First-principles data

Within ωB97M-V/SMD//B3LYP-D4, the aqueous oxidation of the Si-Si bond of SiH(OH)-SiH2 in the ring SiH(OH)(SiH2)4 (a cluster model of amorphous silicon) by H2O2 (3 further explicit waters, etchant at 1 mol/L, multistep oxidation) (remark: this method missed its lab check; the change with temperature is unreliable) is found to have an activation free energy at 80 °C (largest rise from the reactants or any earlier minimum) of 97.7 kJ/mol and a log10(k<sub>Eyring</sub>/s⁻¹) per bond at 80 °C with 1 mol/L etchant of -1.6.
the splitting of the silicon–nitrogen bond of Si(OH)<sub>2</sub>-NH in the Si(OH)<sub>2</sub>NH(SiH<sub>2</sub>NH) ring, a molecular model of silicon nitride, on reaction with HF<sub>2</sub>⁻ in water (3 further explicit waters, etchant at 1 mol/L, associative path) was studied in ωB97M-V/SMD//B3LYP-D4 (remark: this method missed its lab check; the change with temperature is unreliable; ωB97M-V's Si-N barriers are far below those from measured etch rates), where its activation free energy at 80 °C (largest rise from the reactants or any earlier minimum) equals 50.1 kJ/mol and its log10(k<sub>Eyring</sub>/s⁻¹) per bond at 80 °C with 1 mol/L etchant equals 5.5.
the aqueous cleavage of the Si-O bond of Si(CH3)3-OSi(OH)3 (a cluster model of a silylated oxide or low-k film) by water (helped by H2PO4⁻) (3 further explicit waters, etchant at 1 mol/L, direct path with no adduct) was studied in ωB97M-V/SMD//B3LYP-D4 (remark: this method missed its lab check; the change with temperature is unreliable), where its activation free energy at 80 °C (largest rise from the reactants or any earlier minimum) equals 119.0 kJ/mol, its log10(k<sub>Eyring</sub>/s⁻¹) per bond at 80 °C with 1 mol/L etchant equals -4.7, its activation free energy at 160 °C (largest rise from the reactants or any earlier minimum) equals 135.9 kJ/mol and its log10(k<sub>Eyring</sub>/s⁻¹) per bond at 160 °C with 1 mol/L etchant equals -3.4.
Within ωB97M-V/SMD//B3LYP-D4, nucleophilic cleavage of the Si–Cl bond in Si(SiH<sub>3</sub>)<sub>3</sub>–Cl (a cluster model for Si following a halogen etch) by the F⁻ anion in aqueous media (2 further explicit waters, etchant at 1 mol/L, associative path) (remark: this method missed its lab check; the change with temperature is unreliable; rough, as its top isn't a saddle) is found to have an activation free energy at 80 °C (largest rise from the reactants or any earlier minimum) of 42.2 kJ/mol and a log10(k<sub>Eyring</sub>/s⁻¹) per bond at 80 °C with 1 mol/L etchant of 6.6.
Ta–O bond cleavage in TaO(OH)<sub>2</sub>-OTaO(OH)<sub>2</sub> (a cluster model of Ta<sub>2</sub>O<sub>5</sub>) by H<sub>2</sub>SO<sub>4</sub> in aqueous solution (3 further explicit waters, etchant at 1 mol/L, its parts already together, a path on which the metal first binds the new group) was studied in ωB97M-V/SMD//B3LYP-D4 (remark: this method missed its lab check; the change with temperature is unreliable; the metal has fewer neighbors than in many solids, so may react far more easily than its film; the metal may hold too few waters; ωB97M-V's barriers on metals are below measured ones; forms with a further bridge, which can be much lower, were left out), where its activation free energy at 80 °C (largest rise from the reactants or any earlier minimum) equals 60.7 kJ/mol, its log10 of the per-bond transition state theory rate in s⁻¹ at 80 °C with 1 M preformed etchant complex equals 3.9, its activation free energy at 160 °C (largest rise from the reactants or any earlier minimum) equals 61.5 kJ/mol and its log10 of the per-bond transition state theory rate in s⁻¹ at 160 °C with 1 M preformed etchant complex equals 5.5.
Within ωB97M-V/SMD//B3LYP-D4, the Si–F bond-breaking reaction of Si(SiH<sub>3</sub>)<sub>3</sub>–F, a cluster model for Si following halogen-based etching, with OH⁻(aq) (3 further explicit waters, etchant at 1 mol/L, associative path) (remark: this method missed its lab check; the change with temperature is unreliable; rough, as its top isn't a saddle) is found to have an activation free energy at 80 °C (largest rise from the reactants or any earlier minimum) of 29.0 kJ/mol and a log10(k<sub>Eyring</sub>/s⁻¹) per bond at 80 °C with 1 mol/L etchant of 8.6.
Within ωB97M-V/SMD//B3LYP-D4, the rupture of the Si–N linkage of Si(OH)<sub>3</sub>–NHSiH<sub>3</sub> (a molecular model of silicon nitride) on reaction with the F⁻ ion in water (3 further explicit waters, etchant at 1 mol/L, associative path) (remark: this method missed its lab check; the change with temperature is unreliable; ωB97M-V's Si-N barriers are far below those from measured etch rates) is found to have an activation free energy at 80 °C (largest rise from the reactants or any earlier minimum) of 77.9 kJ/mol and a log10(k<sub>Eyring</sub>/s⁻¹) per bond at 80 °C with 1 mol/L etchant of 1.3.
the aqueous oxidation of the Ge-H bond of GeH(GeH3)2-H (a cluster model of germanium) by HO2⁻ (6 further explicit waters, etchant at 1 mol/L, one-step oxidation) was studied in ωB97M-V/SMD//B3LYP-D4 (remark: this method missed its lab check; the change with temperature is unreliable; probably too high, as this functional overestimates saddles with a long O-O bond; ωB97M-V's barriers for Ge and SiGe are far above those from measured etch rates), where its activation free energy at 80 °C (largest rise from the reactants or any earlier minimum) equals 139.9 kJ/mol and its log10(k<sub>Eyring</sub>/s⁻¹) per bond at 80 °C with 1 mol/L etchant equals -7.8.
the aqueous oxidation of the Si-Si bond of SiH2(OH)-SiH2CH3 (a cluster model of carbon-doped silicon) by H2O2 (3 further explicit waters, etchant at 1 mol/L, multistep oxidation) was studied in ωB97M-V/SMD//B3LYP-D4 (remark: this method missed its lab check; the change with temperature is unreliable), where its activation free energy at 80 °C (largest rise from the reactants or any earlier minimum) equals 125.6 kJ/mol and its log10(k<sub>Eyring</sub>/s⁻¹) per bond at 80 °C with 1 mol/L etchant equals -5.7.
Within ωB97M-V/SMD//B3LYP-D4, the aqueous cleavage of the Si-Si bond of SiH2(SiH3)-SiH3 (a cluster model of silicon) by OH⁻ with N(CH3)4⁺ (3 further explicit waters, etchant at 1 mol/L, its parts already together, associative path) (remark: this method missed its lab check; the change with temperature is unreliable) is found to have an activation free energy at 80 °C (largest rise from the reactants or any earlier minimum) of 56.4 kJ/mol and a log10 of the per-bond transition state theory rate in s⁻¹ at 80 °C with 1 M preformed etchant complex of 4.5.
Within ωB97M-V/SMD//B3LYP-D4, the NH<sub>3</sub>-assisted Ti-O hydrolysis step in aqueous etching of TiO<sub>2</sub> (modeled by the Ti(OH)<sub>3</sub>-OTi(OH)<sub>3</sub> cluster) (3 further explicit waters, etchant at 1 mol/L, hydrolysis) (remark: this method missed its lab check; the change with temperature is unreliable; the metal has fewer neighbors than in many solids, so may react far more easily than its film; the metal may hold too few waters; ωB97M-V's barriers on metals are below measured ones; forms with a further bridge, which can be much lower, were left out) is found to have an activation free energy at 80 °C (largest rise from the reactants or any earlier minimum) of 47.8 kJ/mol and a log10(k<sub>Eyring</sub>/s⁻¹) per bond at 80 °C with 1 mol/L etchant of 5.8.
the aqueous cleavage of the Ti-N bond of Ti(NH2)3-NHTi(NH2)3 (a cluster model of a nitrogen-rich nitride of Ti) by HF (3 further explicit waters, etchant at 1 mol/L, a path on which the metal first binds the new group) was studied in ωB97M-V/SMD//B3LYP-D4 (remark: this method missed its lab check; the change with temperature is unreliable; the metal has fewer neighbors than in many solids, so may react far more easily than its film; the metal may hold too few waters; ωB97M-V's barriers on metals are below measured ones; forms with a further bridge, which can be much lower, were left out), where its Δ‡G at 80 °C (greatest increase from the reactants or any preceding local minimum, counting those off the path) equals 40.8 kJ/mol and its log10(k<sub>Eyring</sub>/s⁻¹) per bond at 80 °C with 1 mol/L etchant equals 6.8.
Within ωB97M-V/SMD//B3LYP-D4, hydrolysis of the Ge–Si bond in the SiGe cluster model Ge(SiH<sub>3</sub>)<sub>2</sub>(OH)-SiH<sub>3</sub> by H2O in aqueous solution (3 further explicit waters, in pure water, direct path with no adduct) (remark: this method missed its lab check; the change with temperature is unreliable; ωB97M-V's barriers for Ge and SiGe are far above those from measured etch rates) is found to have an activation free energy at 80 °C (largest rise from the reactants or any earlier minimum) of 173.0 kJ/mol, a log₁₀(k<sub>TST</sub>/s⁻¹) per bond (pure H₂O, 80 °C) of -12.7, an activation free energy at 160 °C (largest rise from the reactants or any earlier minimum) of 185.9 kJ/mol and a log₁₀(k<sub>TST</sub>/s⁻¹) per bond (pure H₂O, 160 °C) of -9.5.
the aqueous cleavage of the Si-O bond of Si(CH2NH2)(OH)2-OSiH3 (a cluster model of a low-k film or a silane's monolayer) by HF2⁻ (3 further explicit waters, etchant at 1 mol/L, associative path) was studied in ωB97M-V/SMD//B3LYP-D4 (remark: this method missed its lab check; the change with temperature is unreliable), where its activation free energy at 80 °C (largest rise from the reactants or any earlier minimum) equals 50.7 kJ/mol and its log10(k<sub>Eyring</sub>/s⁻¹) per bond at 80 °C with 1 mol/L etchant equals 5.4.
the reaction in which the F⁻ anion in water splits the Si–N bond of SiF-NH at one vertex of a Si<sub>4</sub>(NH)<sub>6</sub> cage mimicking silicon nitride (all other vertices bearing H) (3 further explicit waters, etchant at 1 mol/L, associative path) was studied in ωB97M-V/SMD//B3LYP-D4 (remark: this method missed its lab check; the change with temperature is unreliable; ωB97M-V's Si-N barriers are far below those from measured etch rates), where its activation free energy at 80 °C (largest rise from the reactants or any earlier minimum) equals 71.3 kJ/mol and its log10(k<sub>Eyring</sub>/s⁻¹) per bond at 80 °C with 1 mol/L etchant equals 2.3.
Within ωB97M-V/SMD//B3LYP-D4, the SiH-NH + HF/H<sub>3</sub>O⁺ reaction (aq, Si–N cleavage, corner site of the Si<sub>4</sub>(NH)<sub>6</sub> cage model of silicon nitride, other corners bearing H) (3 further explicit waters, etchant at 1 mol/L, its parts already together, associative path) (remark: this method missed its lab check; in ωB97M-V/SMD the path only runs downhill; the change with temperature is unreliable; ωB97M-V's Si-N barriers are far below those from measured etch rates) is found to have an activation free energy at 80 °C (largest rise from the reactants or any earlier minimum) of 0.0 kJ/mol and a log10 of the per-bond transition state theory rate in s⁻¹ at 80 °C with 1 M preformed etchant complex of 12.9.
Within ωB97M-V/SMD//B3LYP-D4, HF<sub>2</sub>⁻ attack on Si(GeH<sub>3</sub>)F<sub>2</sub>–H (molecular model of SiGe) in water with rupture of the Si–H bond (3 further explicit waters, etchant at 1 mol/L, associative path) (remark: this method missed its lab check; the change with temperature is unreliable) is found to have an activation free energy at 80 °C (largest rise from the reactants or any earlier minimum) of 36.6 kJ/mol and a log10(k<sub>Eyring</sub>/s⁻¹) per bond at 80 °C with 1 mol/L etchant of 7.5.
the aqueous oxidation of the Ge-H bond of Ge(SiH3)2(OH)-H (a cluster model of SiGe) by H2O2 (3 further explicit waters, etchant at 1 mol/L, one-step oxidation) was studied in ωB97M-V/SMD//B3LYP-D4 (remark: this method missed its lab check; the change with temperature is unreliable; B3LYP-D4 and ωB97M-V disagree, so the saddle may be misplaced; probably too high, as this functional overestimates saddles with a long O-O bond; ωB97M-V's barriers for Ge and SiGe are far above those from measured etch rates), where its activation free energy at 80 °C (largest rise from the reactants or any earlier minimum) equals 164.0 kJ/mol and its log10(k<sub>Eyring</sub>/s⁻¹) per bond at 80 °C with 1 mol/L etchant equals -11.4.
Within ωB97M-V/SMD//B3LYP-D4, Si–Ge bond cleavage in Si(GeH<sub>3</sub>)(OH)<sub>2</sub>-GeH<sub>3</sub> (a cluster model of SiGe) by H<sub>3</sub>PO<sub>4</sub> in aqueous solution (3 further explicit waters, etchant at 1 mol/L, associative path) (remark: this method missed its lab check; the change with temperature is unreliable; ωB97M-V's barriers for Ge and SiGe are far above those from measured etch rates) is found to have an activation free energy at 80 °C (largest rise from the reactants or any earlier minimum) of 92.2 kJ/mol, a log10(k<sub>Eyring</sub>/s⁻¹) per bond at 80 °C with 1 mol/L etchant of -0.8, an activation free energy at 160 °C (largest rise from the reactants or any earlier minimum) of 110.5 kJ/mol and a log10(k<sub>Eyring</sub>/s⁻¹) per bond at 160 °C with 1 mol/L etchant of -0.4.
the aqueous YCl<sub>2</sub>(H<sub>2</sub>O)-OY(OH)<sub>2</sub>(H<sub>2</sub>O) + F⁻ reaction (Y–O cleavage, Y<sub>2</sub>O<sub>3</sub> cluster model) (3 further explicit waters, etchant at 1 mol/L, a path on which the metal first binds the new group) was studied in ωB97M-V/SMD//B3LYP-D4 (remark: this method missed its lab check; the change with temperature is unreliable; the metal has fewer neighbors than in many solids, so may react far more easily than its film; the metal may hold too few waters; ωB97M-V's barriers on metals are below measured ones; forms with a further bridge, which can be much lower, were left out), where its activation free energy at 80 °C (largest rise from the reactants or any earlier minimum) equals 53.8 kJ/mol and its log10(k<sub>Eyring</sub>/s⁻¹) per bond at 80 °C with 1 mol/L etchant equals 4.9.
Within ωB97M-V/SMD//B3LYP-D4, the reaction of aqueous HF<sub>2</sub>⁻ with the arsenic-doped oxide model cluster SiF<sub>3</sub>-OAs(OH)<sub>2</sub> that breaks the Si–O bond (3 further explicit waters, etchant at 1 mol/L, associative path) (remark: this method missed its lab check; the change with temperature is unreliable) is found to have an activation free energy at 80 °C (largest rise from the reactants or any earlier minimum) of 42.4 kJ/mol and a log10(k<sub>Eyring</sub>/s⁻¹) per bond at 80 °C with 1 mol/L etchant of 6.6.
Within ωB97M-V/SMD//B3LYP-D4, the aqueous cleavage of the Ga-As bond of GaCl2(H2O)-AsH2 (a cluster model of GaAs) by water (3 further explicit waters, in pure water, hydrolysis) (remark: this method missed its lab check; the change with temperature is unreliable; the metal has fewer neighbors than in many solids, so may react far more easily than its film; the metal may hold too few waters; ωB97M-V's barriers on metals are below measured ones) is found to have an activation free energy at 80 °C (largest rise from the reactants or any earlier minimum) of 75.6 kJ/mol, a log₁₀(k<sub>TST</sub>/s⁻¹) per bond (pure H₂O, 80 °C) of 1.7, an activation free energy at 160 °C (largest rise from the reactants or any earlier minimum) of 89.8 kJ/mol and a log₁₀(k<sub>TST</sub>/s⁻¹) per bond (pure H₂O, 160 °C) of 2.1.
NH<sub>2</sub>O⁻-mediated Ge–Si bond scission in the SiGe model cluster Ge(SiH<sub>3</sub>)(OH)<sub>2</sub>-SiH<sub>3</sub> in water (3 further explicit waters, etchant at 1 mol/L, associative path) was studied in ωB97M-V/SMD//B3LYP-D4 (remark: this method missed its lab check; the change with temperature is unreliable; ωB97M-V's barriers for Ge and SiGe are far above those from measured etch rates), where its activation free energy at 80 °C (largest rise from the reactants or any earlier minimum) equals 82.3 kJ/mol and its log10(k<sub>Eyring</sub>/s⁻¹) per bond at 80 °C with 1 mol/L etchant equals 0.7.
Within ωB97M-V/SMD//B3LYP-D4, the aqueous HF/acetic acid etch step that breaks the Si-O bond of the SiO<sub>2</sub> model cluster SiF<sub>3</sub>-OSiH<sub>3</sub> (3 further explicit waters, etchant at 1 mol/L, its parts already together, associative path) (remark: this method missed its lab check; the change with temperature is unreliable) is found to have an activation free energy at 80 °C (largest rise from the reactants or any earlier minimum) of 35.5 kJ/mol and a log10 of the per-bond transition state theory rate in s⁻¹ at 80 °C with 1 M preformed etchant complex of 7.6.